We ran r2SCAN+rVV10 with HSE06 band edges on the R-3 CaSnO3 (01-12)/P6_322 CaTa4O11 (10-12) heterojunction and found that its Ev(CaSnO3) - Ev(CaTa4O11) is 0.337 eV and its Ec(CaSnO3) - Ec(CaTa4O11) is 0.188 eV.
When a film of R-3m Sr3V2O8 (01-12) on Cmc2_1 Y3GaO6 (110) is calculated with r2SCAN+rVV10, the work of separation (WoS) is 1.51 J m-2, the closest atomic contact across the interface is 2.17 Å and the interfacial dipole energy is -0.0677 eV.
When the Ba3Lu4O9(01-12) surface in R32 is calculated with r2SCAN (remark: perhaps lowered by a distortion), the surface energy σ is 0.93 J m-2.
We ran r2SCAN+rVV10 on a film of P4/mmm MnIr (101) on I4_1/amd TaBO4 (110) (remark: this method failed a lab check: work of separation) and found that its work of separation (WoS) is 1.63 J m-2.
We ran r2SCAN+rVV10 with HSE06 band edges on the Cmce Bi2TeO6 (010)/I4/mmm SrO2 (001) heterojunction and found that its Ev(Bi2TeO6) - Ev(SrO2) is -0.144 eV and its Ec(Bi2TeO6) - Ec(SrO2) is -1.88 eV.
We ran r2SCAN+rVV10 with HSE06 band edges on the Fm-3m YP (100)/P-3m1 La2O2Se (01-11) interface (remark: this method failed a lab check: a barrier's change between two metals on one substrate) and found that its barrier height ΦBn is 1.51 eV and its barrier height ΦBp is 1.75 eV.
When a SnSe/PtSSe van der Waals heterostructure is calculated with r2SCAN+rVV10 with HSE06 band edges, the Ec(SnSe) - Ec(PtSSe) is 0.510 eV.
When the interface of In0.0625Al0.9375As with ZnS0.375Se0.625, pseudomorphic on GaAs(110) is calculated with HSE06 with spin–orbit coupling, the Ev(In0.0625Al0.9375As) - Ev(ZnS0.375Se0.625) is 0.719 eV, the calculated band gap Eg of In0.0625Al0.9375As is 1.90 eV and the calculated band gap Eg of ZnS0.375Se0.625 is 2.41 eV.
We ran r2SCAN+rVV10 on a bilayer of CrAgP2S6 (remark: this method failed a lab check: work of separation) and found that its reversible work of separation per unit interface area is 0.250 J m-2.
We ran HSE06 with spin–orbit coupling on InAs0.75P0.25/In0.25Al0.75Sb on InP0.625Sb0.375(001) and found that its Ec(In0.25Al0.75Sb) - Ec(InAs0.75P0.25) is 1.30 eV, its Ev(InAs0.75P0.25) - Ev(In0.25Al0.75Sb) is -0.410 eV, its calculated band gap Eg of InAs0.75P0.25 is 0.402 eV and its calculated band gap Eg of In0.25Al0.75Sb is 1.29 eV.
When a ZrC/AlGaAs2 (110) Schottky junction is calculated with r2SCAN, the interfacial energy is 0.516 J m-2.
We ran r2SCAN on Zr3Ti on an a-SiO2 substrate (remark: a learned potential made the glass) and found that its EWF is 3.54 eV, its Φm,vac (separated metal slab) is 3.41 eV and its unrelaxed W_sep is 2.91 J m-2.
We ran HSE06 with spin–orbit coupling on the interface of AlN with In0.1875Al0.8125N, pseudomorphic on GaN(0001) (remark: this method failed a lab check: barrier for holes) and found that its Ev(AlN) - Ev(In0.1875Al0.8125N) is -0.321 eV.
We ran r2SCAN+rVV10 on a film of F-43m GaP (110) on Pnma SrTa2O6 (001), coincidence cell 2 and found that its work of separation (WoS) is 0.583 J m-2, its closest atomic contact across the interface is 1.99 Å and its interfacial dipole energy is 1.12 eV.
When P-6m2 WN(10-10) on P-6m2 WC(10-10) is calculated with r2SCAN+rVV10, the closest atomic contact across the interface is 2.14 Å.
We ran r2SCAN+rVV10 on a film of Fm-3m Pt (111) on P-3m1 TiSe2 (0001) and found that its work of separation (WoS) is 1.17 J m-2, its closest atomic contact across the interface is 2.51 Å and its work function of Pt minus that of TiSe2 is 0.238 eV.
We ran r2SCAN+rVV10 on a film of P2_1/m TaSe3 (001) on I-43d Sc4C3 (110) (remark: this method failed a lab check: work of separation) and found that its work of separation (WoS) is 2.09 J m-2.
When the P-62m CaP (10-10)/Fd-3m Ge (110) heterojunction is calculated with r2SCAN+rVV10 with HSE06 band edges, the Ev(CaP) - Ev(Ge) is -0.859 eV and the Ec(CaP) - Ec(Ge) is -0.503 eV.
We ran r2SCAN on Sc4PdPt2 in I4/mmm and found that its magnetic moment per atom is 0.00 μ_B/atom.
We ran r2SCAN+rVV10 on F-43m NiMnSb(111) on P63mc InN(0001)A and found that its closest atomic contact across the interface is 1.92 Å and its interfacial dipole energy is 0.878 eV.
When a film of a-Ho0.7Si0.3O1.41N0.16 on GaN is calculated with r2SCAN with hybrid band edges (remark: a learned potential made the glass; 4f levels left out), the VBO (barrier for holes from GaN into Ho0.7Si0.3O1.41N0.16) is 0.602 eV.
We ran r2SCAN+rVV10 on a film of Immm K2PtS2 (011) on Fd-3m Ge (111) and found that its work of separation (WoS) is 0.580 J m-2, its closest atomic contact across the interface is 2.52 Å and its interfacial dipole energy is -2.97 eV.
When the interface of In0.0625Al0.5625Ga0.375N with In0.125Al0.875N, pseudomorphic on AlN(0001) is calculated with HSE06 with spin–orbit coupling (remark: this method failed a lab check: barrier for holes), the Ev(In0.0625Al0.5625Ga0.375N) - Ev(In0.125Al0.875N) is 0.295 eV.
When a film of F-43m CdS (110) on P-3m1 Mg3Sb2 (01-11), coincidence cell 3 is calculated with r2SCAN+rVV10, the work of separation (WoS) is 0.282 J m-2, the closest atomic contact across the interface is 2.46 Å and the interfacial dipole energy is 0.0815 eV.
We ran r2SCAN+rVV10 with HSE06 band edges on a MoSSe/phosphorene van der Waals heterostructure (remark: this method failed a lab check: barrier for holes) and found that its Ev(phosphorene) - Ev(MoSSe) is 0.206 eV.
We ran r2SCAN on Hf4CN3 in R-3m and found that its D_calc is 13.48 g/cm3, its ΔE vs. competing phases is 23 meV/atom, its cohesive energy is 7.65 eV atom⁻¹ and its density of states at the Fermi energy is 0.26 per eV per atom.
When a CoSi/ZnS (001) Schottky junction is calculated with r2SCAN with HSE06 band edges (remark: this method failed a lab check: a barrier's change between two contacts on one III–V crystal; this method failed a lab check: a barrier's change between two nitrides or other such compounds on Si or Ge), the barrier height ΦBn is 1.51 eV and the barrier height ΦBp is 1.85 eV.
We ran r2SCAN+rVV10 on a film of Fm-3m CaTe (100) on Fm-3m Xe (100) and found that its work of separation (WoS) is 0.210 J m-2, its closest atomic contact across the interface is 3.59 Å and its interfacial dipole energy is 0.702 eV.
We ran r2SCAN+rVV10 with HSE06 band edges on the Pnma TiSi (110)/I4/mcm Ba3SiO5 (112) interface (remark: this method failed a lab check: a barrier's change between two metals on one substrate) and found that its barrier height ΦBn is 2.74 eV and its barrier height ΦBp is 2.20 eV.
We ran r2SCAN+rVV10 with HSE06 band edges on the P4_2/mmc PtS (101)/Fm-3m SnTe (100) heterojunction and found that its Ev(PtS) - Ev(SnTe) is -0.943 eV and its Ec(PtS) - Ec(SnTe) is 0.369 eV.
When a film of Fm-3m Al (100) on P6_3/mmc SrAgP (10-12) is calculated with r2SCAN+rVV10 (remark: this method failed a lab check: work of separation), the work of separation (WoS) is 1.39 J m-2.
We ran r2SCAN+rVV10 with HSE06 band edges on Ia-3 Mg3P2(110) on I-42d CuInSe2(110) and found that its Ev(Mg3P2) - Ev(CuInSe2) is -0.540 eV and its Ec(Mg3P2) - Ec(CuInSe2) is 0.950 eV.